Compound & System & Theory & Remark & Result \\
\hline
amorphous InGaZnO4 of low density (5.24 g/cm³) & hydroxyl's O at interstitial H (charge +1) & LAK ΔSCF on r²SCAN geometries & a learned potential made the glass; some sites aren't minima in HSE06; some sites include a lasting rearrangement of the glass & 1-standard-deviation spread of the O 1s XPS chemical shift over 31 sites 0.45 eV \\
α-quartz SiO2(0001) with 9.7 geminal silanols per nm² & B atom (bonded to 3 Cl, and to O of the surface) of intact adsorbed BCl3, coverage 0.70 per nm² & HSE06 ΔSCF on r²SCAN+rVV10 geometries & not checked against measurements & XPS chemical shift of B 1s vs. B bonded to 3 Cl in BCl$_{3}$(g) -1.24 eV \\